DFT results

2H-NbS2, substitutional As impurity at the S site (As(S)), 1 in every 16 substituted
functional: rVV10
substitutional energy: 1.93 eV

V8Ni(100) surface in I4/mmm, No. 139, film 4.3 angstroms in thickness
functional: r2SCAN
remark: doubtful: the cells may be in different spin or electronic states, so their differences needn't come from the stated change
E_surf: 3.08 J m-2

In5AlP5Sb in P3m1, No. 156, substitutional S impurity at the P site (S(P)) (site 2 of 5), 1 in every 15 substituted
functional: OFR2
theoretical energy gap between occupied and unoccupied states: 0.000 eV

Zr6TiBi2 in P-62m
functional: AM05
remark: doubtful: it includes the strain energy of another functional's geometry
formation energy from the elements: -0.24 eV/atom

MgNb3O8 in Cm, No. 8, substitutional Cl impurity at the O site (Cl(O)) (site 2 of 8), 12.5% Cl-doped
functional: PBEsol+DMFT
largest screened d-shell local moment in the paramagnetic phase: 0.347 Bohr magnetons
highest instantaneous on-site magnetic moment of the d electrons: 1.472 Bohr magnetons

RuNiAl(001) surface in Cmcm, No. 63, film 9.4 angstroms in thickness
functional: PBEsol
E_surf: 2.32 J m-2

HfNiGe(10-10) surface in P63mc, No. 186, film 7.0 angstroms in thickness
functional: r2SCAN
workfunction: 4.83 eV

MnIrPtGa in I-4m2, No. 119, substitutional Au impurity at the Ir site (Au(Ir)), 1 in every 8 substituted
functional: PBEsol
density of electronic states g(E) within roughly 0.4 eV on either side of the Fermi level: 0.390 states/eV per atom
total magnetic moment per cell: 0.000 Bohr magnetons
largest atomic spin magnetic moment: 3.569 Bohr magnetons

CuNi3Sn2Sb in Cm, neutral Cu vacancy, 35-atom cell, from the pure elements
functional: HSE06
remark: doubtful: it includes the strain energy of another functional's geometry
defect formation enthalpy ΔHf: 0.69 eV

In2Al5GaB2P10 in Cm
functional: GFN1-xTB (tight binding)
remark: doubtful: it includes the strain energy of another functional's geometry
energy of mixing ΔE_mix (reference states: InGa3BP5 and InAl3BP5, both in space group R3m): -18.15 meV/atom

Nb3WV2C6 in Pm, No. 6, substitutional Mo impurity at the Nb site (Mo(Nb)) (site 3 of 3), 1 in every 6 substituted
functional: PET-MAD-S 1.6 (machine-learned potential)
substitutional energy: 1.56 eV

Ag2SeO4(001) surface in Fddd, No. 70, film 6.3 angstroms in thickness
functional: MACE-MPA-0 (machine-learned potential)
E_surf: 0.29 J m-2